Computed values

ordered W0.5Mo0.5STe, ultrathin sheet | HISS | theoretical largest spacing between adjacent energy levels near the Fermi level: 1.610 eV | theoretical energy gap between occupied and unoccupied states: 1.610 eV
GaO4Ta [I41md, No. 109] | HSE06 hybrid DFT | theoretical direct band gap: 4.072 eV | hole conductivity effective mass (directional harmonic mean): 1.853 m_0
(100)-oriented Ir4Ni surface [I4/m, No. 87], t_film = 11.9 Å | HSE06 hybrid DFT | electron work function: 5.0 eV
antifluorite GeMg2, gold substitutional on magnesium, 1/16 substitution | HSE06 hybrid DFT | theoretical largest spacing between adjacent energy levels near the Fermi level: 0.228 eV | theoretical energy gap between occupied and unoccupied states: 0.000 eV [measured: undoped GeMg2 (antifluorite, Fm-3m): band gap = 0.54 eV (298 K, indirect)]
FeO3Tl [R-3, No. 148] | HSE12 (remark: not the ground state) | theoretical band gap E_g: 0.0 eV
(001)-oriented FePTe surface [P21/c, No. 14], t_film = 11.0 Å | HISS | theoretical band gap E_g: 0.0 eV
As3GaIn5Sb3 [Cm, No. 8], neutral native gallium interstitial, supercell of 36 atoms | r2SCAN meta-GGA | largest displacement of a host atom: 0.128 angstrom
YNbIr2Sb2 [Pmn21], (100) surface, 8.9 Å film | rVV10 | conduction band minimum below the vacuum level: 4.2 eV
Br5Na2Tl3, slab cut parallel to the (100) plane, around 13 Å in thickness, indices relative to the ordered structure's axes, outermost Tl exchanged for In | DFT (PBEsol) | ionization potential (IP): 5.8 eV
(11-20)-oriented B4TaV surface [P6/mmm, No. 191], t_film = 9.1 Å | DFT-LDA | density of states N(E) averaged over approximately E_F ± 0.2 eV: 0.392 states/eV per atom
Pt3Al [P4/mbm], Zn substituting for Pt (site 2 of 3), 1 in 24 | r2SCAN meta-GGA | ΔE_sub: -0.5 eV
B3CsH8 [Cmcm, No. 63], neutral cesium vacancy defect, 72-atom host supercell, chemical potentials taken from the elemental phases | HSE06 hybrid DFT | energy of formation: 5.4 eV
(001)-oriented KNaSe2Zn surface [C2/c, No. 15], t_film = 5.4 Å | HSE06 hybrid DFT | avg. NN distance r_NN: 2.639 angstrom | separation of the film's two opposite outermost atomic planes: 3.632 angstrom | closest atom–atom distance: 2.296 angstrom
Mo3ReS6Te2 [P1, No. 1], arsenic substitutional on sulfur (site 6 of 6), 1/12 substitution | PET-OMAD-S (machine-learned potential) (remark: doubtful: it includes the strain energy of another functional's geometry) | ΔE_sub: 0.8 eV
Ti4IrCo [P4/mmm] | DFT (PBEsol) | C33: 250.2 GPa | C44: 92.79 GPa | maximum site-projected spin moment: 0.153 Bohr magnetons | ν_VRH: 0.291 | polycrystalline longitudinal sound velocity: 5.850 km/s | v_t (polycrystal): 3.175 km/s
PdPt3SeTe7 [P1, No. 1] | SCAN (remark: doubtful: it includes the strain energy of another functional's geometry) | energy relative to the composition-weighted average of PdPt3Se8 and PdPt3Te8 in their R-3 forms: 0.319 meV/atom